Simulation summary

We ran HSE06 on Cu$_\text{Si}$ in 4H-silicon carbide (4H polytype, charge -1, spin 1, on the hexagonal site of Si, about C3v symmetry, nucleus: Si with 4 C at 1.85 to 1.90 Å, 3.06 Å from the atom with the most spin, mean of 6 alike) (remark: not fully relaxed) and found that its net unpaired spin inside the atomic Voronoi polyhedron is 0.013 electrons, its PAW-sphere s spin population of the atom is -0.001 electrons, its p-orbital spin population in the atom's PAW sphere is -0.002 electrons and its d-projected spin magnetization within the atom's PAW sphere is 0.008 electrons.
We ran PBEsol on HSE06 geometries on interstitial F next to interstitial H in monoclinic HfO2 (P21/c) (charge -1, spin 1/2, about C1 symmetry, nucleus: F with 3 Hf at 2.10 to 2.49 Å and 2 O at 2.25 Å, part of the defect, 3.45 Å from the atom with the most spin) (remark: this charge is never the stable one) and found that its net unpaired spin inside the atomic Voronoi polyhedron is 0.003 electrons.
When Al$_\text{Si}$–v$_\text{Si}$ in silicon-I (charge 0, spin 1/2, about C2h symmetry, nucleus: Si with 3 Si at 2.35 to 2.40 Å and 1 Al at 2.78 Å, 3.69 Å from the atom with the most spin, mean of 4 alike) is calculated with HSE06 (remark: sensitive to the k-mesh), the net unpaired spin inside the atomic Voronoi polyhedron is 0.055 electrons, the PAW-sphere s spin population of the atom is 0.005 electrons and the p-orbital spin population in the atom's PAW sphere is 0.020 electrons.
We ran PBEsol on HSE06 geometries on C$_\text{Si}$–P$_\text{Si}$ in β-silicon nitride (P6$_3$/m, no. 176) (charge 0, spin 1/2, about C1 symmetry, nucleus: P with 4 N at 1.54 to 1.69 Å, part of the defect, 3.36 Å from the atom with the most spin) and found that its net unpaired spin inside the atomic Voronoi polyhedron is 0.006 electrons.
We ran HSE06 on Zr$_\text{Si}$–v$_\text{O}$ in α-quartz silica (P3$_2$21, no. 154) (charge +1, spin 1/2, about C1 symmetry, nucleus: Si with 3 O at 1.58 to 1.59 Å, with the most spin) (remark: this charge is never the stable one) and found that its net unpaired spin inside the atomic Voronoi polyhedron is 0.450 electrons, its PAW-sphere s spin population of the atom is 0.043 electrons, its p-orbital spin population in the atom's PAW sphere is 0.082 electrons and its d-projected spin magnetization within the atom's PAW sphere is 0.035 electrons.